Calculated properties

Calculations on a (100) slab of arsenopyrite-type RhSb2 (slab: large) with DFT (r2SCAN) yield an adsorption energy of H by r2SCAN of -0.15 eV, an adsorption energy of CO by r2SCAN of -1.497 eV and an adsorption energy of H less that of CO by r2SCAN of 1.35 eV. With r2SCAN+rVV10, we obtain for Zn3Cd12PbSe16 in I-43m a magnetic moment of 0.00 μB per atom. With hybrid DFT (HSE06), we obtain for ZnBaOSe in Cmcm a calculated least direct gap of 3.01 eV. With DFT (r2SCAN), we obtain for La3SbO3 in C2/m a bulk modulus of 86 GPa. Calculations on Ta2Si2O7 in Cmc21 with hybrid DFT (HSE06) yield a volume of 12.8 Å³ per atom. Calculations on α-GaAgO2 in R-3m with r2SCANh yield a magnetic moment of 0.00 μB per atom. With r2SCAN+rVV10, we obtain for a (0001) slab of Hf2CS MAX phase a work function of 5.25 eV. Calculations on a (10-11) slab of BeZrB in P-6m2 with BEEF-vdW, on RPBE's structures yield an adsorption energy of H by BEEF-vdW of -1.25 eV, an adsorption energy of CO by BEEF-vdW of -2.05 eV and an adsorption energy of H less that of CO by BEEF-vdW of 0.80 eV. With the study of a defect (r2SCAN, against HSE06's band edges, with one trapped carrier's self-interaction removed), we obtain for Cu incorporated on the Ga sublattice (CuGa) in Ga2Ag2Se3S in C2 a defect's formation energy in mid-gap, under the growth that favours it of 0.70 eV. Calculations on Ag2CdSiTe4 in I-42m with HSE06 with spin-orbit coupling where it matters, averaged at 300 K, over all directions yield a mean hole mass in HSE06 of 0.43 mₑ. With DFT (r2SCAN), we obtain for a (110) slab of Cu2MgCa2 in C2/c a work function of 2.79 eV. With DFT-PBEsol, we obtain for the (111) surface of TbNiGe2 in Cmcm (no spin) a work function of 4.22 eV. Calculations on the (001) surface of Ga2TiO5 in Cmcm with DFT (r2SCAN) yield a surface energy of 1.09 J/m². With DFT (r2SCAN), we obtain for layered perovskite Ta2SrLi2O7 in I4/mmm a shear modulus of 86 GPa and a Young's modulus of 209 GPa. Calculations on Al31IrSb8As24 in Cm (without spin polarization) with r2SCAN+rVV10 yield a volume of 24.2 Å³ per atom. Calculations on Mo3TlSe3 in P63/m with DFT (r2SCAN) yield a shear modulus of 21 GPa and a Young's modulus of 53 GPa.